DFT results

Q: What does PET-OMAD-S (machine-learned potential) give for rhombohedral GaAl4AsSb4 (R3m)?
A: The volume is 27.9 Å³/atom.

Q: What does r2SCAN+D3(BJ) give for monoclinic Hf3SSe3Te2 (Cm) (-0.8% biaxial strain in the (100) plane)?
A: The lattice constant a is 14.34 Å, the lattice constant b is 3.775 Å, the lattice constant c is 9.239 Å, the density is 7.374 g/cm³, the mean distance to the nearest neighbour is 2.659 Å and the shortest distance from S to its first shell of neighbours is 2.524 Å.

Q: What does DFT-HSE06 give for Zr2HgAl (P4/mmm)?
A: The volume is 20.0 Å³/atom.

Q: What does DFT-r2SCAN give for hexagonal La2PtBi2 (P6_3/mmc)?
A: The volume is 30.9 Å³/atom.